{"formula": "orthorhombic KNa4In2 intermetallic", "sg": "Pmmn", "xc": "r²SCAN+rVV10", "ΔHf [eV/atom]": -0.1}